formula	system	method	remark	A_iso(⁶⁹Ga) [MHz]	Ga-69 dipolar hyperfine constant A_dip (A∥ = A_iso + 2A_dip) [MHz]
β-gallium oxide	Va_O, charge +1, spin 1/2, on the O site with 3 Ga at a mean 1.91 Å, about Cs symmetry, nucleus: Ga with 3 O at 1.84 to 1.87 Å, with the most spin	HSE06	this charge is never the stable one; the isotropic part lacks core polarization	2120	74.1
gallium nitride (GaN)	Mn_Ga, charge +2, spin 1, about C3v symmetry, nucleus: Ga with 4 N at 1.94 to 1.96 Å, 5.53 Å from the atom with the most spin, mean of 6 alike	PBEsol on HSE06 geometries	the isotropic part lacks core polarization	0.93	0.21